SevenNet-0 (machine-learned potential) predicts that the scandium lutetium aluminum selenide ScLuAl2Se6 (space group P21/c, #14) has a bulk modulus B0 of 56 GPa.